(101)-oriented alpha-cristobalite SiO2 with 4.9 Q3 Si-OH surface sites per nm², band of the rock of CH3 bonded to C (mixed with the twist of CH2 bonded to C and Zn; 2 modes per cell) at the reacting site after the step Hf-O-H* + ZnEt2 → Hf-O-ZnEt* + C2H6 (earlier: HfCl4 binds at O-H and loses Cl as HCl, then H2O replaces the grafted group's Cl with OH, releasing HCl (three times)), slab model with a cell area of 1.6 nm² / PBEsol (remark: not checked against measurements; another conformer than in r2SCAN+rVV10; the product may have lower forms) / infrared band strength per cell for out-of-plane polarisation 17 km/mol